AlB2LaO6 (R-3) by HSE06 -> volume 10.5 Å³ per atom
ferric oxide (Ibca) by r2SCAN+U -> theoretical least direct gap 2.12 eV [observed: Fe2O3 (corundum, R-3c): smallest direct gap 2.58 eV (photoelectrochemical spectral response)]
vanadium oxydichloride (Imm2) by r2SCAN+rVV10 -> exfoliation energy 14.6 meV/Å²
Li-Ca-Ag compound LiCa2Ag (Fm-3m) by PBE -> density 2.96 g/cm³, energy above competing phases 35 meV/atom, cohesive energy 2.15 eV/atom, states at Fermi level 0.98 per eV per atom